Pt2Be2In (space group I4/mmm) was studied in r2SCAN meta-GGA, where its net spin moment equals 0.00 μ_B/atom.
In the lab, In2S3 (I41/amd) shows a band gap of 2.1 eV. Within HSE06 hybrid DFT, In2S3 (space group R-3c) is found to have a calculated electronic band gap of 1.46 eV.